{"formula": "tetragonal ScPt6Al", "sg": "P4/mmm", "xc": "PET-OMat-S (machine-learned potential)", "modulus of rigidity (Hill average) [GPa]": 75.67, "isotropic Young's modulus in the Voigt–Reuss–Hill (VRH) scheme [GPa]": 201.9, "C11 [GPa]": 269.7, "C12 [GPa]": 167.5, "C13 [GPa]": 171.4, "C33 [GPa]": 266.4}
{"formula": "Ag2BiGaO4", "sg": "P-3m1", "xc": "HSE", "elastic Debye temperature θD [K]": 234.8}
{"formula": "monoclinic Mg4GeSe3S2", "sg": "Cm", "xc": "HISS", "effective mass of electrons [m_e]": 0.14}
{"formula": "tetragonal WPtCu", "sg": "P4/nmm", "case": "-2% biaxial strain in the (110) plane", "xc": "HSE", "DOS within ~0.2 eV of EF [states/eV per atom]": 0.326, "strain energy per atom [meV per atom]": 10.36, "mean in-plane normal stress in the tension-positive convention [GPa]": -5.917}